C₂₂H₂₄O₁₆Sm₂ [P1̄]
functional: hybrid DFT (HSE06)
remark: 4f levels left out
calculated single-layer band gap: 5.09 eV